Calculated properties

wurtzite aluminum nitride (space group P6_3mc), oxygen-gallium pair (ON–GaAl), charge 0, spin 1/2, about Cs symmetry, nucleus: N with 4 Al at 1.89 to 1.90 Å, 3.6 Å from the atom with the most spin, mean of 2 alike
functional: hybrid DFT (HSE06)
remark: this charge is never the stable one
principal component of A(¹⁴N) with the smallest absolute value: 6.11 MHz
¹⁴N HFC principal value A_ii (second largest in magnitude): 6.17 MHz
largest-magnitude principal value of the ¹⁴N hyperfine tensor: 7.54 MHz
core spin-polarisation contribution to the ¹⁴N Fermi contact term: -0.22 MHz